Simulation summary

A nanosheet of MoSSe (+3.6% uniaxial strain along a shortest lattice vector, other dimensions held) was studied in DFT (PBE) (remark: doubtful), where its ionization potential equals 5.18 eV.

Within DFT (PBE), a nanosheet of Sc4Se3Te3 is found to have an ionization potential of 5.51 eV.

Within HSE06@PBE, a nanosheet of Br4CdHg (+1.6% uniaxial strain in its plane, at right angles to a shortest lattice vector) is found to have an ionization potential of 7.84 eV.

A sheet of V2SSe3 was studied in DFT (r2SCAN) (remark: doubtful), where its ionization potential equals 5.77 eV.

A sheet of Pb2SSe was studied in DFT (PBEsol) (remark: doubtful), where its ionization potential equals 4.30 eV.

Within DFT (PBEsol), a nanosheet of Al4SSe2Te (+4% uniaxial strain in its plane, at right angles to a shortest lattice vector, other dimensions held) (remark: doubtful) is found to have an ionization potential of 5.38 eV.

Within HSE06@PBE, a nanosheet of BiSbTe3 is found to have an ionization potential of 5.44 eV.

A nanosheet of zirconium(IV) sulfide was studied in DFT (PBEsol), where its ionization potential equals 6.38 eV.

Within DFT (LDA), a sheet of GeSe (-0.5% biaxial strain in its plane) (remark: doubtful) is found to have an ionization potential of 5.79 eV.

A nanosheet of SSeZr (on the lattice of PtSSe) was studied in rSCAN, where its ionization potential equals 5.96 eV.

Within DFT (PBE), a sheet of CoIrCl6 is found to have an ionization potential of 6.32 eV.

Within DFT (LDA), a nanosheet of Ge2SSe is found to have an ionization potential of 4.48 eV.

Within hybrid DFT (HSE06), a nanosheet of MoS4W (+3% uniaxial strain in its plane, at right angles to a shortest lattice vector) is found to have an ionization potential of 6.26 eV.

Within DFT (LDA), a nanosheet of gallium(II) telluride (+2.4% biaxial strain in its plane) is found to have an ionization potential of 5.44 eV.

Within DFT (LDA), a nanosheet of H2O2Zn is found to have an ionization potential of 3.89 eV.

Within DFT (PBE), a nanosheet of Hf2S5SeSn is found to have an ionization potential of 6.28 eV.

Within hybrid DFT (HSE06), a nanosheet of tungsten diselenide (+2% biaxial strain in its plane) is found to have an ionization potential of 5.54 eV.

A nanosheet of Mo2Se3Te was studied in DFT (PBE) (remark: doubtful), where its ionization potential equals 4.95 eV.

Within DFT (PBEsol), a nanosheet of GeSe4Sn is found to have an ionization potential of 5.73 eV.

Within DFT (PBEsol), a sheet of AsI3 is found to have an ionization potential of 6.13 eV.

A nanosheet of SSeW was studied in DFT (PBE) (remark: doubtful), where its ionization potential equals 5.06 eV.

Within hybrid DFT (HSE06), a sheet of Sc2As2SeS3Te2 (on the lattice of Sc2Sb2SeS3Te2) (remark: doubtful) is found to have an ionization potential of 6.56 eV.

Within PBE+SOC, a sheet of InGaTe2 (remark: doubtful) is found to have an ionization potential of 4.91 eV.

Within DFT (PBEsol), a nanosheet of molybdenum dioxide (+1% biaxial strain in its plane) is found to have an ionization potential of 6.54 eV.

A nanosheet of Bi5SbTe9 (-0.5% biaxial strain in its plane) was studied in HSEsol, where its ionization potential equals 5.59 eV.

A nanosheet of SSeSn was studied in DFT (PBEsol) (remark: doubtful), where its ionization potential equals 5.88 eV.

A nanosheet of S4Se2W3 was studied in DFT (PBE) (remark: doubtful), where its ionization potential equals 5.24 eV.

Within DFT (r2SCAN), a nanosheet of Hf3S8Ti (+1% biaxial strain in its plane) is found to have an ionization potential of 6.66 eV.

Within hybrid DFT (HSE06), a sheet of Bi2Te2S (+3.6% uniaxial strain along a shortest lattice vector, other dimensions held) is found to have an ionization potential of 6.03 eV.

Within DFT (PBE), a nanosheet of BiTe3V (on the lattice of BiSbTe3) (remark: doubtful) is found to have an ionization potential of 4.54 eV.

A sheet of CoBr2 (+3% biaxial strain in its plane) was studied in MS2, where its ionization potential equals 6.73 eV.

A nanosheet of Pt2SSe3 was studied in PBE+D3(BJ), where its ionization potential equals 4.76 eV.